| Compound | Space group | Case | Functional | Remark | Result | observed |
|---|---|---|---|---|---|---|
| La1 Pt2 Sn1 | P4/mmm, tetragonal | - | PBEsol | - | V/N 20.9 A^3/atom | - |
| NaLiSc2Se4 | P4/mmm | - | PET-OMAD-S (machine-learned potential) | - | bulk modulus B0 61 GPa | - |
| Co1 Fe1 Ni2 | Cm, monoclinic | +3% biaxial strain in the (001) plane, other dimensions held | LDA | - | net magnetic moment μ 1.33 μB per atom | - |
| Ba1 Bi3 | Pm-3m, cubic | - | LDA | - | N(E) within ~0.2 eV of EF 0.541 states/eV per atom; mean carrier speed at the Fermi energy 8.397 10⁵ m/s | - |
| cubic K3Sb | - | at 4 GPa | PBE | - | calculated band gap 1.44 eV | K3Sb (cubic, Fm-3m): band gap 1.4 eV (p-type) |
| eta2-AlCu | - | +1.2% uniaxial strain along [001] | PBE | - | N(E) within ~0.2 eV of EF 0.196 states/eV per atom | - |
| Cu3 Li1 O8 | Amm2, orthorhombic | - | MACE-MPA-0 (machine-learned potential) | - | formation energy from the elements -0.42 eV/atom | - |
| Au3 Co1 | Pm-3m, cubic | - | EAM (force field) | not the ground state | V/N 15.5 A^3/atom | - |